We ran hybrid DFT (HSE06) on Co7 Mo8 O48 Pd1 Sr16 [P-1] (remark: the magnetic order is undecided) and found that its maximum local magnetic moment is 2.63 μB and its magnetization is 0.04 T.
When Ge1 Se2 Si1 Te2 [C2] is calculated with r²SCAN+rVV10, the density is 4.68 g/cm³, the E_hull (compound itself excluded from the hull) is 58 meV per atom and the E_coh is 3.42 eV atom⁻¹.
We ran hybrid DFT (HSE06) on gadolinium zirconate (Gd2Zr2O7) [Cc] and found that its calculated smallest direct gap is 5.71 eV.
We ran DFT (r2SCAN) on the (109) surface of Lu5Pd2Cu2 [I4/mmm] and found that its specific surface energy is 1.2 J m⁻².
We ran an optimally tuned hybrid (PBE-based) on lanthanum orthotantalate (LaTaO4) [P2/c] and found that its tuned fraction of short-range exact exchange is 24.5 % and its spread of the WF selected for tuning is 1.14 Å².
When a neutral N vacancy in antiperovskite Mg3AsN [Pm-3m] is calculated with r²SCAN with the RPA's correction, the N vacancy formation energy with RPA correction is 4.39 eV.
We ran DFT (r2SCAN) on the (111) facet of Mo3 Re2 W3 Zr4 [C2/m] and found that its specific surface energy is 3.2 J m⁻².
We ran rev-vdW-DF2 on Hf2Te3 [I-4m2] and found that its magnetic moment is 0.0 μB/atom.
We ran DFT (r2SCAN) on the (010) facet of F2 O4 Zn5 [Pmn21] and found that its IP is 7.3 eV.
We ran DFT (r2SCAN) on Rh3 Sc1 Sn2 [P6mm] and found that its cell volume per atom is 19 Å^3/atom.
We ran DFT (r2SCAN) on Hf1 Nb4 Sb1 Si2 [I4/mcm] and found that its G-modulus is 113 GPa and its elastic modulus (E) is 280 GPa.
When the (001) facet of Cu2 La1 Si3 Sr2 Zn1 [Cmcm] is calculated with DFT (LDA), the specific surface energy is 1.3 J m⁻².
When the (0001) surface of Li2AuSc2O4Cl [R-3m] is calculated with DFT (r2SCAN), the specific surface energy is 0.6 J m⁻².
We ran DFT (r2SCAN) on Ge1 N1 Sc3 [Pm-3m] and found that its cell volume per atom is 16 Å^3/atom.
We ran r²SCAN+rVV10 on Mg1 Te2 Zn1 [I-42d] and found that its bulk modulus is 45 GPa.
When the (0001) facet of Ag1 F18 Nb3 [R-3] is calculated with r²SCAN+rVV10, the semilocal ionization energy is 10.04 eV and the EA (semi-local DFT) is 8.62 eV.